Computed values

1. amorphous 1:4:1 indium-gallium-zinc oxide, O atom (neighbours Ga at 1.89 Å (which has 4 O), Ga at 1.93 Å (4 O), Ga at 1.95 Å (4 O); 2.32 Å from the defect) at an O vacancy with one H 2.5 Å away (charge +1; as H on metal; the missing O was bonded to 3 Ga; the metals nearest to the vacant site are Ga at 1.8 Å, Ga at 2.2 Å, Ga at 2.3 Å, Zn at 2.8 Å and Ga at 3.1 Å): DFT-r2SCAN (remark: such values missed their lab check; a learned potential made the glass) ¹⁷O quadrupolar coupling constant C_Q 6.70 MHz, quadrupole asymmetry parameter η 0.16